| Formula | Symmetry | Case | Method | Remark | Defect formation energy [eV] |
|---|---|---|---|---|---|
| trigonal Ge7C | P3m1 | neutral Vac(C), 32-atom cell, C-rich | LDA | doubtful: it includes the strain energy of another functional's geometry | -2.22 |
| spinel ZnRh2O4 | - | neutral Vac(Rh), 56-atom cell, from the pure elements | PBE | - | 0.77 |